| Compound | Symmetry | System | Functional | Remark | Result | lab value |
|---|---|---|---|---|---|---|
| Al5Os6Mn | Cmmm | in the unit cell of MnFe6Al5 | r2SCAN-L | - | DOS within ~0.4 eV of EF 0.467 states/eV per atom; spin polarisation of the electronic states near the Fermi level 3.75 %; maximum atom-resolved spin moment 2.055 Bohr magnetons | - |
| PtPdHf2Ge2 | Pmc2_1 | in the unit cell of Nb2PdPtGe2 | PBEsol | - | calculated electronic band gap 0.00 eV | - |
| Mg2Cd2ZnSe5 | R3m | - | r²SCAN | - | a-axis lattice constant 3.909 Å; c-axis lattice parameter 47.99 Å; volumetric mass density 5.755 g cm⁻³; ⟨dNN⟩ 2.742 Å | - |
| Hg3Lu2Y | P4/mmm | - | PBEsol | - | average volume per atom 23.7 A^3/atom | - |
| Ga6Al2Sc | P6/mmm | - | MACE-MPA-0 (machine-learned potential) | doubtful: it relaxed to a cell whose proportions differ from the given one's by over 8% | C44 18.94 GPa; Poisson's ratio (Voigt–Reuss–Hill average) 0.436 | - |
| Zn6S3Se2Te | R3m | - | HSE06 | - | formation energy -0.82 eV per atom | - |
| RuFe3Y2Ge4 | C222 | - | PBEsol+DMFT | - | largest persistent d-electron local moment in the paramagnet 0.730 Bohr magnetons; largest equal-time local magnetic moment of any d shell 1.869 Bohr magnetons; effective mass enhancement 1.598 | - |
| B6NP5 | Pmm2 | - | DD-RSH-CAM | - | calculated electronic band gap 1.65 eV | - |
| SrCu2GeS4 | P3221 | +3% uniaxial strain along [11-20] | HSE06 | - | calculated electronic band gap 2.47 eV | unstrained SrCu2GeS4 (trigonal): band gap = 2.8 eV |
| Sn3MoS7Te | P3m1 | - | rev-vdW-DF2 | - | average volume per atom 22.6 A^3/atom | - |
| SnCe2LaO | P4/mmm | - | PBEsol | - | total magnetic moment per atom 0.31 μB/atom | - |
| RhTi2 | I4/mmm | at p = 10 GPa | PET-OMat-S (machine-learned potential) | - | average volume per atom 14.6 A^3/atom | - |
| HgNaS | C2/m | - | PBEsol | - | incompressibility 17 GPa | - |
| V3Ge | Pm-3n | in the unit cell of V3Sn | PBEsol | without LO-TO splitting | ω_max(Γ) 211 cm-1 | - |
| C10H8N2 | P2_1/c | - | LDA | doubtful | reciprocal of the direction-averaged inverse hole effective mass 3.159 mₑ | - |
| CaAl2 | R-3m | - | LAK | - | DOS within ~0.2 eV of EF 0.334 states/eV per atom | - |
| B20 chromium monogermanide | P2_13 | -3% (001) biaxial strain, out-of-plane dimension fixed | PBEsol | - | DOS within ~0.2 eV of EF 1.000 states/eV per atom; spin polarisation of the electronic states near the Fermi level 18.06 %; maximum atom-resolved spin moment 0.534 Bohr magnetons; mean biaxial stress (tension positive) -15.31 GPa | - |
| AlGa2NAs2 | P3m1 | - | HSE06 | - | calculated electronic band gap 0.00 eV | - |
| C2H9N4O4P | Cc | - | r2SCAN+D4 | - | calculated electronic band gap 5.48 eV | - |
| Mg2CoCu3O6 | Pm | spins parallel | r²SCAN | - | total magnetic moment per atom 0.17 μB/atom | - |
| Co5Pd4Ni | P3m1 | +2% uniaxial strain along [1-100] | EAM (force field) | - | strain-induced change in total energy 2.532 meV atom⁻¹; uniaxial tensile stress (negative in compression) 3.159 GPa | - |
| Bi2SbGaS6 | R3m | - | rVV10 | doubtful | electron effective mass 0.28 mₑ | - |
| SnPt4Sc5 | P4/mmm | +2.4% uniaxial strain parallel to [100] | PBEsol | doubtful: the k-mesh, or the interpolation on it, may be too coarse | strain-induced change in total energy 0.537 meV atom⁻¹; uniaxial tensile stress (negative in compression) 0.665 GPa | - |
| PuNaCO5 | P6_3/mmc | - | PBEsol | - | G_Hill 24.44 GPa; VRH Young's modulus 61.96 GPa; C11 143.3 GPa; C12 60.46 GPa; C13 8.83 GPa; C33 44.74 GPa | - |